Q: What does r²SCAN molecular dynamics give for one impact of a neutral 25 eV Br atom on pristine (-111) facet of m-HfO2 (incident along the normal, on a line that passes 0.80 Å from O 1.2 Å below the top and 1.59 Å from Hf 1.2 Å below the top, slab at 0 K) (remark: one trajectory, not a mean)?
A: The greatest depth of the Br (below the host's highest atom, negative above it) is 1.15 Å, the closest approach of the projectile to any Hf atom is 1.92 Å, the closest approach of the projectile to any O atom is 1.77 Å, the greatest recoil energy of any of the slab's O atoms is 5.20 eV and the greatest recoil energy of any of the slab's Hf atoms is 4.63 eV.